Simulation summary

Li₂BaAu₃ intermetallic (Cmcm) by r2SCAN+rVV10 → bulk modulus 43 GPa
UTc2Ni (I4/mmm), no spin by r²SCAN → volume 15.1 Å³ per atom
Ge1 S2(110) surface (I-42d) by the study of adsorption in HSE06+D4 (starting from r2SCAN's structures) → adsorption energy of CO by HSE06+D4 -0.26 eV
As1 Br1 Ca2 (R-3m) by r²SCAN → magnetic moment 0.00 μB per atom
C1 O2 Sc3 (C2/m) by r²SCAN → volume 11.6 Å³ per atom
In2GeTe (I-42d) by the study of doping limits (r2SCAN+rVV10, against HSE06's band edges) → n-type doping limit below the conduction-band bottom -0.40 eV, p-type doping limit above the valence-band top 0.15 eV, lower doping limit -0.40 eV
PrNi₂Si₂ (praseodymium nickel silicide) (I4/mmm), (103) slab by the study of adsorption in HSE06+D4 (starting from r2SCAN's structures) → adsorption energy of H by HSE06+D4 -0.68 eV, adsorption energy of CO by HSE06+D4 -1.52 eV, adsorption energy of H less that of CO by HSE06+D4 0.83 eV
AlB2-type LuB2 (P6/mmm), (11-21) surface by r²SCAN → surface energy 2.51 J/m²